First-principles data

crystal; case; functional; remark; r(Zn···C) of the scissile bond in the transition structure [Å]; Q_ads^TS (Bader, net) [e]; ZPVE correction to the forward barrier height [eV]
the reaction Zn(C2H5)2* → Zn(C2H5)* + C2H5* on Rh(111) precovered with 5.0 C2H5 per nm²; 1.01 nm² cell; rev-vdW-DF2; "the saddle has no imaginary mode on a rigid slab; getting through the layer probably has a higher barrier; the saddle is mainly another motion than the bond's breaking"; 2.11; 0.07; -0.03